Crystal & System & Theory & ⟨d(B–Si)⟩ (defect B, 3 neighbors, 64-site cell, 1 k-point) [angstrom] \\
\hline
Si-I & (Sb$_\text{Si}$ + B$_\text{Si}$) complex, 0 charge state, C_3v configuration & RPBE at r2SCAN's lattice & 2.073 \\